DFT results

Gd2Cl5 [P2_1/m, no. 11] was studied in r²SCAN+rVV10, where its per-atom electron population of the occupied Gd(5d) states equals 1.6, its occupied Gd 5d band centre relative to the VBM equals -4.48 eV, its per-atom electron population of the occupied Gd(4f) states equals 7.0, its occupied Gd 4f band centre relative to the VBM equals -6.39 eV, its per-atom electron population of the occupied Cl(3p) states equals 5.4 and its occupied Cl 3p band centre relative to the VBM equals -5.07 eV.